Calculated properties

formula	space group	system	functional	result	measured
AcNiRu	Imma	(011) facet	r2SCAN	work function 2.22 eV	-
Li2Zn2GaAlAs4	I-42m	-	r2SCAN	atomic volume 19.5 Å³/atom	-
Ti8B4C5	Pmmm	no spin	r2SCAN	atomic volume 10.1 Å³/atom	-
V2Mo2O11	Pmmn	-	r2SCAN	heat of formation -2.22 eV per atom	-
ZnGeP2	P-42c	-	r2SCAN	mass density 4.17 g/cm³; ΔE vs. competing phases 14 meV per atom; cohesive energy per atom 3.30 eV per atom	ZnGeP2 (I-42d): density = 4.12 g/cm³ (single crystal)
Mg3Pt6Ga2Sb	I4/mmm	-	r2SCAN	mass density 12.60 g/cm³; ΔE vs. competing phases 56 meV per atom; cohesive energy per atom 4.69 eV per atom; density of states at the Fermi energy 0.26 per eV per atom	-
SO3	P21/c	-	r2SCAN+rVV10	net spin moment 0.00 μ_B/atom	-
Y3AsSe3	Pm-3m	-	r2SCAN	mass density 5.07 g/cm³; ΔE vs. competing phases 87 meV per atom; cohesive energy per atom 5.26 eV per atom	-
CaTh2Ge2	P4/mbm	-	r2SCAN	atomic volume 26.9 Å³/atom	-
Ca3Pb2SnTe6	C2/m	H interstitial (H_i)	r2SCAN+rVV10, against HSE06's band edges	donor ionisation energy (EC − ED) 1.27 eV; acceptor level above the VBM 0.53 eV; trap depth of the deepest defect level, relative to the nearest band edge 0.53 eV; ΔE_form(H_i, q = +1) at the VBM 1.47 eV	-
Ag2CdGeSe4	Pc	-	r2SCAN+rVV10	heat of formation -0.35 eV per atom	-
CsSc9Se12	P31m	-	r2SCAN	mass density 4.16 g/cm³; ΔE vs. competing phases 44 meV per atom; cohesive energy per atom 4.95 eV per atom; density of states at the Fermi energy 0.32 per eV per atom	-
CaRhAs	Pnma	-	r2SCAN	computed bandgap 0.00 eV	-
CuAlS2	P-4m2	-	RPA on RPBE's orbitals, for r2SCAN+rVV10's lowest face	E_surf (RPA) 0.42 J m⁻²	-
CoSn	Pnma	-	r2SCAN	heat of formation 0.15 eV per atom	CoSn (P6/mmm): formation enthalpy = -7 kcal/mol (298 K)
Pd2Sc23Ga7O48	P1	-	HSE06	heat of formation -3.11 eV per atom	-